Formula & Space group & Method & Constant-volume specific heat (Cv, 298 K) [kJ/(kg K)] \\
\hline
K$_{2}$AgSb & Cmcm, orthorhombic & r2SCAN+rVV10 & 0.317 \\
CaBe$_{2}$N$_{2}$ & I4/mcm, tetragonal & r2SCAN & 0.879 \\
CuMoF$_{6}$ & P-1, triclinic & r2SCAN+U & 0.607 \\
K$_{4}$Y$_{3}$SbSe$_{8}$ & R-3m, rhombohedral & r2SCAN+rVV10 & 0.328 \\
AgTaO3 & R-3 & r2SCAN & 0.293 \\
sodium antimonite & C2/c, monoclinic & r2SCAN & 0.472 \\
europium(II) bromide & P4/n, tetragonal & r2SCAN+rVV10 & 0.235 \\
C$_{16}$H$_{20}$CaO$_{12}$P$_{2}$ & P-1, triclinic & r2SCAN+rVV10 & 1.02 \\
Ba$_{2}$P$_{2}$TeO$_{9}$ & P-1, triclinic & r2SCAN & 0.406 \\
Sr$_{2}$CaS$_{3}$ & P-3m1, trigonal & r2SCAN+rVV10 & 0.450 \\
LiSrP & P6$_{3}$/mmc, hexagonal & r2SCAN & 0.532 \\
AgIn(SeO$_{4}$)$_{2}$ & C2/m, monoclinic & r2SCAN & 0.441 \\